Simulation summary

Compound  Space group  Functional  Result
Sc5Bi3  Pnma  r2SCAN  shortest Sc–Bi distance 2.93 Å
rhombohedral Br₆CePb  R3̄, no. 148  r2SCAN+rVV10  shortest Ce–Br distance 2.79 Å; shortest Pb–Br distance 3.01 Å